transition-state theory on HSE06-D3(BJ)//r²SCAN+rVV10 run on amorphous SiO2 film surface with an areal OH density of 4.1/nm², tricarbonyl(2,3-dimethylbutadiene)ruthenium adsorbed on a full inhibitor layer of (dimethylamino)trimethylsilane (bound by SiMe3(NMe2) + H* → SiC3H9* + C2H7N; 2.8 per nm²), supercell area 1.45 nm², p_gas = 10 Pa (remark: not checked against measurements; one patch of a glass that a learned potential made; the slab has a lower form; with estimated vibrations) finished: lg θeq for molecular adsorption at 250 °C, with no reactions considered = -9.5